Computed values

r²SCAN gives Hf1 Mg3 N6 Ti1 Zr1 [C2, No. 5] a mean electronic relative permittivity of 8.310 and a long-wavelength refractive index (mean over directions) of 2.883. GGA-PBEsol gives Al4 Cu1 Ru3 [Pmmm, No. 47] a density of states within about 0.2 eV of the Fermi level of 0.255 states/eV per atom, a shear modulus (Hill average) of 113.9 GPa, a Young's modulus (Hill average) of 286.1 GPa, a Poisson's ratio (Hill average) of 0.256, a longitudinal speed of sound in a polycrystal of 6.789 km/s and a transverse speed of sound in a polycrystal of 3.889 km/s. HSE gives Hf1 O8 Pb1 Sr4 [P2/m, No. 10] a calculated band gap of 3.45 eV. rVV10 gives As1 Bi3 S6 [R3m, No. 160] a volume of 25.4 Å³/atom. PET-OMAD-S+D3(BJ) (machine-learned potential) gives La3 Lu1 S6 [P3m1, No. 156] (remark: doubtful: it relaxed to a cell whose proportions differ from the given one's by over 8%) a volume of 23.5 Å³/atom. r²SCAN gives Cr1 Hf1 Mo3 Zr1 [R3m, No. 160] a density of states within about 0.4 eV of the Fermi level of 0.608 states/eV per atom, a highest zone-centre vibration of the computed cell of 332.0 cm⁻¹ and an energy of mixing from Hf2Mo3Cr and Zr2Mo3Cr in the R-3m structure of 0.007 meV/atom. r2SCAN+SOC gives Ba1 P2 Zr1 [R3̄m, No. 166] a volume of 25.0 Å³/atom. r²SCAN gives Zr3GeO8 [I-42m] (-1% biaxial strain in the (110) plane) (remark: without LO-TO splitting) a highest zone-center phonon frequency of 772 cm-1. SCAN0 gives Ge1 Sr1 Te2 [R3̄m, No. 166] a calculated smallest direct gap of 2.908 eV. DFT-LDA gives Cd6 S3 Se2 Te1 [P1, No. 1] (remark: doubtful: it includes the strain energy of another functional's geometry) a formation energy of -0.56 eV/atom. WC gives As1 B2 P1 [P3m1, No. 156] (1 + 1 superlattice) a calculated band gap of 0.94 eV. HSE predicts that ordered In₀.₄Ga₀.₄Al₀.₂Sb [R3m, No. 160] has a calculated band gap of 0.32 eV. WC gives Ba1 Cu1 Ga1 [P6̄m2, No. 187] a density of states within about 0.2 eV of the Fermi level of 1.006 states/eV per atom and a mean Fermi velocity of 3.473 10⁵ m/s. PET-MAD-S 1.6+D3(BJ) (machine-learned potential) predicts that Al2 Ba1 Te4 [Cccm, No. 66] has a formation energy of -1.08 eV/atom. r²SCAN predicts that CaAgCdSi2 [I-4m2] (remark: without LO-TO splitting) has a highest zone-center phonon frequency of 467 cm-1. rVV10 gives Ca1 O4 [P2/m, No. 10] a density of states within about 0.2 eV of the Fermi level of 0.918 states/eV per atom, a shear modulus (Hill average) of 22.25 GPa, a Young's modulus (Hill average) of 58.14 GPa, a Poisson's ratio (Hill average) of 0.306, a longitudinal speed of sound in a polycrystal of 5.441 km/s and a transverse speed of sound in a polycrystal of 2.874 km/s. v2-sregTM predicts that Bi1 Na2 O6 Ta1 [R3, No. 146] (+1.6% biaxial strain in the (10-10) plane) has a calculated smallest direct gap of 1.724 eV. GGA-PBEsol gives Cs1 K1 Se1 [P4₂/mmc, No. 131] a hole mass (harmonic mean over directions) of 1.722 m_e, a shear modulus (Hill average) of 5.05 GPa, a Young's modulus (Hill average) of 13.66 GPa, an elastic constant C11 of 23.18 GPa and an elastic constant C12 of 13.41 GPa. HSE gives Sn1 Ta2 [P6₃/mmc, No. 194] (on the lattice of Ta2Al) (remark: without LO-TO splitting) a highest zone-center phonon frequency of 260 cm-1. mBEEF predicts that Pd4 S1 [P4̄2₁c, No. 114] (+1.2% uniaxial strain along [100]) has a density of states within about 0.2 eV of the Fermi level of 0.514 states/eV per atom. r²SCAN gives Mg1 Sn2 [C2/c, No. 15] (on the lattice of MgIn2) a calculated band gap of 0.00 eV. r²SCAN gives Ca1 Sb1 Sr1 [I4/mmm, No. 139] a lowest optical phonon at the zone centre (negative if imaginary) of 66.62 cm⁻¹. SevenNet-l3i5 (machine-learned potential) predicts that Al2 Co1 [Fm3̄m, No. 225] has a longitudinal speed of sound in a polycrystal of 5.857 km/s, a transverse speed of sound in a polycrystal of 2.686 km/s and an elastic Debye temperature of 367.3 K. HSE12s predicts that Ba2 Br5 [Ibam, No. 72] (-2.25% biaxial strain in the (001) plane) has a density of states within about 0.4 eV of the Fermi level of 0.183 states/eV per atom, an energy relative to the unstrained cell of 5.876 meV/atom and a mean in-plane stress, positive in tension of -1.337 GPa. HSE gives Ga1 Ge2 In2 S6 Sc1 [C2, No. 5] a lowest optical phonon at the zone centre (negative if imaginary) of -149.8 cm⁻¹. r²SCAN gives ordered BaZn₂Al₀.₅Ga₀.₅Sn [Amm2, No. 38] (remark: doubtful) a density of states within about 0.2 eV of the Fermi level of 0.369 states/eV per atom. RPA@r2SCAN gives C3 Ge2 Mo1 [P3m1, No. 156] a formation energy of 0.51 eV/atom. GGA-PBEsol predicts that Ca4 Pb1 Se4 Te1 [I4/m, No. 87] has a lowest optical phonon at the zone centre (negative if imaginary) of 48.79 cm⁻¹, a mean electronic relative permittivity of 8.361, a long-wavelength refractive index (mean over directions) of 2.892 and a birefringence (extraordinary less ordinary index) of 0.660. HSE predicts that Y3PdZn3Si2 [P-62m] (remark: doubtful: it includes the strain energy of another functional's geometry) has a formation energy of -0.80 eV/atom. HSE gives Ag2ZnGeTe4 [I-42m] a formation energy of -0.25 eV/atom. r²SCAN predicts that Ti2Pt2Au2InAl [P-4m2] (on the lattice of Ti2Pt2Cu2InAl) has a density of states within about 0.2 eV of the Fermi level of 0.531 states/eV per atom. HSE predicts that GaAl3SbAs3 [P3m1] has a volume of 24.5 Å³/atom.